Computed values

r2SCAN+U predicts that trigonal Mn<sub>5</sub>O<sub>16</sub>Pb<sub>3</sub>V<sub>2</sub> (#164) (remark: the magnetic order is undecided) has a highest magnetic moment on any atom of 4.07 μ_B, a volume magnetization μ<sub>0M</sub> of 0.68 T and an energy change from FM to the most stable non-FM ordering of 0.0 meV per magnetic atom.

r2SCAN+rVV10 predicts that orthorhombic Cl<sub>6</sub>I<sub>2</sub>TcTi (#65) has a highest magnetic moment on any atom of 1.88 μ_B, a volume magnetization μ<sub>0M</sub> of 0.00 T and an energy change from FM to the most stable non-FM ordering of -23 meV per magnetic atom.

r2SCAN+U gives triclinic F<sub>30</sub>MgV<sub>4</sub>Zr<sub>5</sub> (#2) a highest magnetic moment on any atom of 2.25 μ_B, a volume magnetization μ<sub>0M</sub> of 0.00 T and an energy change from FM to the most stable non-FM ordering of -2 meV per magnetic atom.

r²SCAN gives orthorhombic CaFeH<sub>5</sub>La (#44) a highest magnetic moment on any atom of 0.33 μ_B, a volume magnetization μ<sub>0M</sub> of 0.00 T and an energy change from FM to the most stable non-FM ordering of -10 meV per magnetic atom.

r2SCAN+U gives orthorhombic FeO<sub>5</sub>Zn<sub>4</sub> (#39) a highest magnetic moment on any atom of 3.30 μ_B, a volume magnetization μ<sub>0M</sub> of 0.00 T and an energy change from FM to the most stable non-FM ordering of -25 meV per magnetic atom.

r2SCAN+U predicts that NiO<sub>3</sub>Yb perovskite (#14) has a highest magnetic moment on any atom of 1.45 μ_B, a volume magnetization μ<sub>0M</sub> of 0.00 T and an energy change from FM to the most stable non-FM ordering of -7 meV per magnetic atom.

r²SCAN gives hexagonal BMn<sub>3</sub>NiY (#191) a highest magnetic moment on any atom of 3.12 μ_B, a volume magnetization μ<sub>0M</sub> of 1.31 T, an absolute DOS spin polarization at E<sub>F</sub> of 4 % and an energy change from FM to the most stable non-FM ordering of 26.4 meV per magnetic atom.

r²SCAN gives cubic Cu<sub>7</sub>O<sub>8</sub> (#225) a highest magnetic moment on any atom of 0.64 μ_B, a volume magnetization μ<sub>0M</sub> of 0.07 T, an absolute DOS spin polarization at E<sub>F</sub> of 16 % and an energy change from FM to the most stable non-FM ordering of 0.9 meV per magnetic atom.